Computed values

[GGA-PBEsol] orthorhombic IrLa2Ni2 (Immm, #71): resistivity ρ at 300 K = 65.4 uOhm cm
[r2SCAN meta-GGA] tetragonal AsIn4N2P (I-4, #82), biaxially strained by +3% in the (001) plane: unit-cell parameter a = 5.695 Å, length of lattice vector c = 10.32 Å, volumetric mass density = 5.885 g/cm³, ⟨dNN⟩ = 2.305 Å, distance from indium to the closest atom in its first coordination shell = 2.204 Å, d_max from In to its first coordination shell = 2.211 Å
[optB88-vdW] orthorhombic PdPtTa2 (Cmmm, #65): cell volume per atom = 16.4 A^3/atom
[mBJ] Si (C2/m), +1% uniaxial strain along [100]: calculated direct band gap = 1.177 eV [experiment: unstrained Si (Fd-3m): smallest direct gap 3.5 eV (approximate value)]
[r2SCAN meta-GGA] rhombohedral In2PSb (R3m, #160): unit-cell parameter a = 4.404 Å, length of lattice vector c = 43.32 Å, volumetric mass density = 5.236 g/cm³, ⟨dNN⟩ = 2.650 Å
[DFT-LDA] rhombohedral Ag2CdCl6Sn (R3, #146) (remark: without LO-TO splitting): highest Γ-point phonon frequency = 265 cm^-1
[r2SCAN meta-GGA] tetragonal Mg2O5Zn3 (I4/mmm, #139), +3% biaxial strain in (001), no Poisson relaxation: E_strain = 19.66 meV per atom, mean biaxial stress (tension positive) = 10.18 GPa
[GGA-PBEsol] tetragonal BaLaO5Ti2 (P4/mmm, #123): C33 = 210.8 GPa, C44 = 78.77 GPa, Voigt-Reuss-Hill Poisson ratio ν_VRH = 0.268, vL (polycrystal) = 6.671 km s⁻¹, polycrystalline shear wave velocity = 3.754 km s⁻¹, θD^el = 526.5 K
[PET-MAD-S 1.6 (machine-learned potential)] tetragonal CCaSnY2 (P4/mmm, #123): formation enthalpy = -0.72 eV per atom
[DFT-LDA] monoclinic Cd2Mg4OSTe4 (C2, #5): average electron effective mass = 0.13 m_0
[SCAN+rVV10] tetragonal AsMgScY2 (P4/mmm, #123): density of states N(E) averaged over approximately EF ± 0.2 eV = 0.964 states/eV per atom
[SevenNet-l3i5 (machine-learned potential)] cubic AlCoNbNi (F-43m, #216), +2% axial strain in the [111] direction: cell volume per atom = 13.3 A^3/atom
[r2SCAN meta-GGA] tetragonal HfNiPtSi2 (I-4m2, #119): density of states N(E) averaged over approximately EF ± 0.2 eV = 0.594 states/eV per atom
[GGA-PBEsol] cubic BaCsH6Ir (F-43m, #216): static dielectric constant κ = 10.2
[DFT-LDA] tetragonal Al3InRu2 (P4/mmm, #123): cell volume per atom = 14.8 A^3/atom
[HSE06 hybrid DFT] TiO (P-62m), +4.5% biaxial strain in the (0001) plane, other dimensions held: density of states N(E) averaged over approximately EF ± 0.2 eV = 0.086 states/eV per atom, E_strain = 67.59 meV per atom, mean biaxial stress (tension positive) = 21.42 GPa